Calculated properties

Task: estimate the transition-state theory on HSE06-D3(BJ)//r2SCAN+rVV10 (no better than guessing on published processes) result for the initial uptake of MoCl5 after the inhibitor trimethoxy(propyl)silane (100 Pa; a layer with a one-molecule gap in each cell wherever it stays) on amorphous Si3N4 with 4.3 NH2/nm² and 4.3 NH/nm² vs amorphous SiO2 with 4.1 OH/nm² (precursor at 10 Pa) (remark: r2SCAN+rVV10 missed its lab check on sticking probabilities; first steps on ideal surfaces, not a film's selectivity; one patch of a glass that a learned potential made; the slab has a lower form; this approach missed its lab check on selectivity; uptake on Si3N4 may be too high; uptake on SiO2 may be too low).
Answer: lg of the rate of uptake on Si3N4 divided by the rate of uptake on SiO2, T = 250 °C 0.3, lg of the rate of uptake on Si3N4 divided by the rate of uptake on SiO2, T = 400 °C 1.1 and lg of the rate of uptake on Si3N4 divided by the rate of uptake on SiO2, T = 550 °C 1.6